Computed values

Q: What does harmonic transition-state theory on optB88-vdW//rev-vdW-DF2 give for the reaction AlH(CH3)2F* → Al(CH3)2F* + H* on Al/Ru-terminated RuAl(110) (remark: the same calculation in rev-vdW-DF2 missed its lab check on barriers; the saddle has no imaginary mode on a rigid slab; the saddle is mainly another motion than the bond's breaking)?
A: The log10 of the forward rate constant in s⁻¹ (200 °C) is 12.3, the log10 of the forward rate constant in s⁻¹ (300 °C) is 12.3, the log10 of the forward rate constant in s⁻¹ (400 °C) is 12.3 and the log10 of the backward rate constant in s⁻¹ (300 °C, per site at unit coverages) is 6.6.

Q: What does DD-PBE0 on r2SCAN geometries give for a single interstitial Ni atom in a-ZrSiO$_4$ (q = 0, ensemble mean over amorphous models, lowest-energy site in each) (remark: not checked against measurements; a learned potential made the glass)?
A: The solution energy (against a free Ni atom) is -1.65 eV.

Q: What does HSE06 give for the C-La pair (C$_{\mathrm{O}}$–La$_{\mathrm{Hf}}$) in baddeleyite-type HfO$_2$ (lowest-energy configuration for each charge state) (remark: not checked against measurements)?
A: The relaxation volume (charge -1, Fermi level at the valence band top) is 17.5 Å³, the relaxation volume (charge -1, Fermi level at the conduction band bottom) is 17.4 Å³, the slope of the formation energy with tensile biaxial strain in the (001) plane (charge -1, Fermi level at the valence band top) is -291 meV/% and the slope of the formation energy with tensile strain under uniaxial stress along [100] (charge -1, Fermi level at the valence band top) is -73 meV/%.

Q: What does r2SCAN with HSE06 band edges give for Hf on the Ti site in Pb$_2$ZrTiO$_6$ in R3m (at the chemical-potential limit giving the lowest formation energy, Δμ(Hf) = -9.21 eV, Δμ(Ti) = -8.05 eV (elemental references)) (remark: not checked against measurements)?
A: The formation energy with Fermi level at valence band top (charge +2) is 0.03 eV.

Q: What does HSE06 give for interstitial H near the interface of amorphous Al2O3 on amorphous SiO2 (3.0 Å into the amorphous Al2O3 from interface 1, bonded to 1 O at charge +1, bonded to 2 Al at charge -1, Fermi level at the VBM of amorphous Al2O3, against H2 molecules) (remark: one site in one model; not checked against measurements)?
A: The formation energy (charge -1) is 4.43 eV.

Task: estimate the vdW-DF2 result for the GaEt3 + clean Ni(111) adsorption system (coverage 1.20 per nm², reacted: split into GaC2H5 (on Ni) and 2 × C2H5 (on Ni), 2 Ga-C bonds opened) (remark: the same calculation in r2SCAN+rVV10 missed its lab check; other products may be lower).
Answer: reactive adsorption energy from the gas (negative if exothermic) -1.54 eV

Q: What does r2SCAN ΔSCF give for a Zn atom (neighbours O at 1.88, 1.96 and 2.02 Å; H at 1.68 Å; nearest metal Zn at 2.72 Å; 1.68 Å from the defect) at an O vacancy holding two H (charge +2; as one H on metal and a hydroxyl; the missing O was bonded to 1 In and 3 Zn; nearest metals Zn at 1.7 Å, In at 1.9 Å, Zn at 2.2 Å, Zn at 2.7 Å and In at 3.3 Å) in amorphous indium zinc oxide with an atomic In:Zn ratio of 1:2 (remark: not checked against measurements; a learned potential made the glass; without the cell's charged background, about 0.2 eV higher per unit of positive charge)?
A: The core-level Zn 2p binding-energy shift (relative to its element's mean in the defect-free film) is 0.68 eV.

Task: estimate the PBE0-D3(BJ)//ωB97X-D3(BJ) result for the gas-phase dissociative ionization e⁻ + ScCl2(OSiMe3) → ScCl(OSiMe3) + Cl⁺ + 2 e⁻ (remark: not checked against measurements).
Answer: thermochemical threshold energy at 0 K 18.19 eV

Q: What does LC-ωPBE-D3(BJ)/SMD//B3LYP-D4 give for Zr–O bond cleavage in ZrF$_3$-OZr(OH)$_3$ (a cluster model of ZrO$_2$) by HF in aqueous solution (plus 3 explicit H2O, etchant conc. 1 M, route beginning with attachment of the incoming group to the metal) (remark: this method missed its lab check; includes the metal's uptake of water; the metal may hold too few waters; forms with a further bridge, which can be much lower, were left out)?
A: The Gibbs energy of the first transition state relative to the separated reactants (Zr-F forms and H transfer, 25 °C) is -67.0 kJ/mol, the Gibbs energy of the first intermediate relative to the separated reactants (with the bond whole and a new group other than water on the metal, 25 °C) is -133.7 kJ/mol, the Gibbs energy of the second transition state relative to the separated reactants (2 H transfers, 25 °C) is -74.1 kJ/mol, the Gibbs energy of the second intermediate relative to the separated reactants (with the bond whole and a new group other than water on the metal, 25 °C) is -142.9 kJ/mol and the Gibbs energy of the third transition state relative to the separated reactants (Zr-O breaks, 25 °C) is -86.3 kJ/mol.

Q: What does r2SCAN give for a Ga atom (bonded to 4 O; 3.09 Å from the defect) at interstitial H (charge -1; as H on metal; nearest metals Ga at 1.7 Å, Zn at 1.8 Å, Ga at 2.8 Å, Ga at 3.0 Å and Ga at 3.1 Å) in amorphous InGaZnO_x (In/Ga/Zn molar ratio 1/4/1) (remark: not checked against measurements; a learned potential made the glass; usually not the lowest form at this charge; without the cell's charged background, about 0.2 eV higher per unit of positive charge; with the core hole its sign may differ)?
A: The initial-state Ga 1s binding-energy shift (relative to its element's mean in the defect-free film) is 0.26 eV and the initial-state Ga 1s binding-energy shift (relative to the same atom without the defect) is -0.02 eV.

Q: What does r2SCAN give for a Zn atom (bonded to 4 O at 1.97 to 2.04 Å) in amorphous InGaZnO_x (In/Ga/Zn molar ratio 1/3/2) (defect-free, melt-quenched sample 6) (remark: such values missed their lab check; a learned potential made the glass)?
A: The quadrupole coupling C_Q of ⁶⁷Zn is 27.8 MHz and the field-gradient asymmetry η is 0.24.

Q: What does RPBE give for B at the Σ5 (001) twist boundary in body-centred cubic W (solute concentration at the boundary of 1 atom/1.00 nm²) (remark: only its sign in r2SCAN was checked against measurements)?
A: The Rice-Wang change in the work of separation per solute atom (negative if embrittling) (solute at its most stable site on either fracture surface) is 0.34 eV.

Task: estimate the HISS result for oxygen vacancy near the HfO$_2$/GaN(0001) interface (depth 3.3 Å in a-HfO$_2$ from interface 1 with the Ga face (0001) of GaN, site with 4 Hf neighbours, E$_F$ = E$_V$(GaN), referenced to isolated O$_2$ molecules) (remark: one site in one model; the defect moves or rebonds away from this site; a lower structure may be missing; not checked against measurements).
Answer: formation energy (charge +2) -2.68 eV

Q: What does r2SCAN-D4//ωB97X-D3(BJ) give for the gas-phase reaction Hf(MeCp)2(CH3)2 + cyclo[CH2SiH2CH2SiH2] → Hf(CH2SiH2CH2SiH2(cyclo[CHCHCHCHC(CH3)]))(MeCp)(CH3)2 (second reactant: a molecular model of a carbosilane ring of two Si; surface modeled: a low-k organosilicate) (remark: not checked against measurements; another of the model's groups binds in the highest saddle, which may lie too low; part of the path wasn't followed, so the barrier may be higher)?
A: The activation enthalpy at 298 K (from separated reactants, singlet path) is 204.4 kJ/mol.

Task: estimate the r2SCAN ΔSCF result for a Zn atom (neighbours O at 1.81, 1.88 and 1.98 Å; nearest metal In at 2.94 Å; 2.48 Å from the defect) at an O vacancy (charge +2; the missing O was bonded to 2 In and 1 Zn; nearest metals In at 2.4 Å, Zn at 2.5 Å, In at 2.6 Å, In at 3.3 Å and In at 3.6 Å) in amorphous InGaZnO_x (In/Ga/Zn molar ratio 10/1/1) (remark: not checked against measurements; a learned potential made the glass; the structure isn't a minimum in HSE06; includes a lasting rearrangement of the glass; without the cell's charged background, about 0.2 eV higher per unit of positive charge).
Answer: core-level Zn 2p binding-energy shift (relative to its element's mean in the defect-free film) 0.59 eV

Task: estimate the r2SCAN result for an In atom (bonded to 5 O; 2.90 Å from the defect) at interstitial H (charge -1; as a hydroxyl; nearest metals Zn at 2.5 Å, In at 2.6 Å, In at 2.9 Å, In at 2.9 Å and In at 3.0 Å) in amorphous indium zinc oxide with an atomic In:Zn ratio of 5:1 (remark: not checked against measurements; a learned potential made the glass; it may ionize in a larger cell; metals trap two of the electrons, and in HSE06 such forms are almost never as stable as charge +1; without the cell's charged background, about 0.2 eV higher per unit of positive charge; with the core hole its sign may differ).
Answer: initial-state In 1s binding-energy shift (relative to its element's mean in the defect-free film) 0.15 eV and initial-state In 1s binding-energy shift (relative to the same atom without the defect) 0.09 eV

Q: What does RPBE//rev-vdW-DF2 give for adsorbed Si$_2$Cl$_6$ on Sc–Si-terminated ScSi(010) (lattice constants ordered c < a < b) (remark: the same calculation in rev-vdW-DF2 missed its lab check on binding energies; some starts fell apart, so it may be short-lived)?
A: The harmonic free energy of adsorption at 10 Pa (200 °C) is -0.88 eV, the harmonic free energy of adsorption at 10 Pa (300 °C) is -0.62 eV and the harmonic free energy of adsorption at 10 Pa (400 °C) is -0.36 eV.

Q: What does r2SCAN give for the Cd-O pair (Cd$_{\mathrm{Ga}}$–O$_{\mathrm{P}}$) in zinc-blende GaP (q = -2, point group Cs)?
A: The mean distance from O to 2 Ga neighbours (for the defect's O, 64-site cell, one k-point) is 1.876 Å and the net spin moment is 0 μB.

Q: What does rev-vdW-DF2//r2SCAN+rVV10 give for the reaction AsH3(g) + Cl* → AsH2* + HCl(g) (exchange with a surface group; the molecule's H atom bonds to the surface group's Cl atom, and the rest of the molecule stays on the surface) at a surface Ga atom on GaAs(001)-c(4×4)α, otherwise clean (H on a neighbouring As, middle dimer of its block, 1.28 nm² cell) (remark: not checked against measurements)?
A: The adsorption energy before reaction (negative if bound) is -0.54 eV, the reaction energy (from the separated reactants to the separated products) is 0.41 eV and the reaction energy (from the separated reactants to the adsorbed products, before desorption) is 0.58 eV.

Q: What does HISS give for interstitial H near the interface of nitrided SiO2 on 4H-SiC(11-20) (3.7 Å into the 4H-SiC from interface 1, bonded to 1 C + 1 Si at charge +1, bonded to 3 Si at charge -1, Fermi level at the VBM of 4H-SiC, against H2 molecules) (remark: one site in one model; not checked against measurements)?
A: The formation energy (charge +1) is 0.24 eV, the formation energy (charge 0) is 3.02 eV and the formation energy (charge -1) is 4.69 eV.

Q: What does r2SCAN molecular dynamics give for the recoil ejection of Zr from the surface of m-ZrO$_2$(-111) surface, modified from bare by replacing O with 2 F (3.0 nm⁻²) (outward normal kick of 20.15 eV, Zr site with 4 Zr-O and 3 Zr-F bonds to the surface, 1.76 Å down from the uppermost atom, 1.33 nm² surface cell at 0 K, one trajectory)?
A: The gain in potential energy (at 8.31 fs) is 1.89 eV, the gain in potential energy (at 17.41 fs) is 4.82 eV, the gain in potential energy (at 25.9 fs) is 6.63 eV, the gain in potential energy (at 37.77 fs) is 8.77 eV, the gain in potential energy (at 54.16 fs) is 11.43 eV and the gain in potential energy (at 77.91 fs) is 12.03 eV.

Q: What does r2SCAN give for an In atom (with a share of the trapped electrons; neighbours O at 2.15, 2.22, 2.30, 2.41 and 2.50 Å; nearest metal Ga at 2.80 Å; 1.76 Å from the defect) at an O vacancy holding one H (charge -1; as H on metal; the missing O was bonded to 1 In, 1 Ga and 1 Zn; nearest metals Ga at 1.5 Å, In at 1.8 Å, Zn at 2.1 Å, In at 3.6 Å and In at 3.6 Å) in amorphous InGaZnO_x (In/Ga/Zn molar ratio 2/1/1) (remark: such values missed their lab check, which had only other elements; a learned potential made the glass; it may ionize in a larger cell; metals trap two of the electrons, and in HSE06 such forms are almost never as stable as charge +1)?
A: The quadrupole coupling C_Q of ¹¹⁵In is 204 MHz and the field-gradient asymmetry η is 0.31.

Task: estimate the transition-state theory on HSE06-D3(BJ)//r2SCAN+rVV10 result for the etch step (*Si)SiCl3 → *SiCl + SiCl2(g) (SiCl2 leaving; once the site has reacted with 2 Cl2) on (100) surface of Si$_{0.5}$Ge$_{0.5}$ in the 2×1 reconstruction with one Cl at each end of every dimer (at the Si initially bonded to Cl at 2.05, 2.05 and 2.06 Å and to Si at 2.46 Å, breaking its 2.06 Å and 2.46 Å bonds, 1.22 nm² cell) (remark: r2SCAN+rVV10 missed its lab check on barriers; includes the strain of a crowded layer; one random arrangement of the alloy; the products lie above the transition state).
Answer: log10 of the rate constant of crossing the barrier in s⁻¹ (25 °C) -0.4, log10 of the rate constant of crossing the barrier in s⁻¹ (250 °C) 5.4 and log10 of the rate constant of crossing the barrier in s⁻¹ (600 °C) 8.5

Task: estimate the transition-state theory on RPBE//r2SCAN+rVV10 result for the etch step *RuO3 + *Cl → RuO3Cl(g) (the Ru is an adatom, and takes Cl from the terrace) on Ru(10-10) with 6.5 Cl/nm² on the terrace (A = 0.92 nm² per surface cell) (remark: not checked against measurements; a higher saddle may lie on the way; its electronic state is in doubt; r2SCAN+rVV10's magnetism here may be an artefact; the products lie above the transition state).
Answer: log10 of the rate constant of crossing the barrier in s⁻¹ (25 °C) 2.9, log10 of the rate constant of crossing the barrier in s⁻¹ (250 °C) 6.7 and log10 of the rate constant of crossing the barrier in s⁻¹ (600 °C) 8.7